Simulation summary

We ran MS-PBEl on monoclinic C4H4I2HgN2 (C2/c) (remark: doubtful: it includes the strain energy of another functional's geometry) and found that its formation energy from the elements is 0.02 eV/atom.
We ran r²SCAN on Nb5AlC2 (P-6m2) and found that its formation energy from the elements is -0.48 eV/atom.